1. K2USi6O15 [C2/c, monoclinic]: r2SCAN+U Si–O nearest-neighbor distance 1.59 Å, U–O nearest-neighbor distance 2.22 Å, K–O nearest-neighbor distance 2.72 Å